Simulation summary

rev-vdW-DF2 predicts that the reaction Ti(NH2)(Cp)* → Ti(Cp)* + NH2* on N/Ti-terminated TiN(100) has a stretched Ti-N bond length in the TS geometry (bond breaking) of 3.25 Å, a modulus of the imaginary harmonic frequency of the transition structure on a rigid slab of 139 cm-1, a net charge on the adsorbate at the saddle point (Bader partitioning) of -0.10 e and an E_ZPE(TS) − E_ZPE(IS) of -0.02 eV.